Simulation summary

Within r²SCAN on r²SCAN+rVV10 geometries, a freestanding (100)-oriented ZrO2 thin film 6 cation layers thick, cut from the ferroelectric orthorhombic Pca2_1 phase (polar axis c, 1×2 cell, bare, 1 La for Zr and 1 F for O per 51 Å² cell, dopants in the outermost cation layer) (remark: not checked against measurements; the doped film is only metastable) is found to have a La substitution energy, hexagonal La2O3 and HF consumed and monoclinic ZrO2 and H2O produced of -2.358 eV per La and a ΔE_vac(doped) − ΔE_vac(undoped) with ΔE_vac taken as dopant-side face minus far face of -0.78 eV.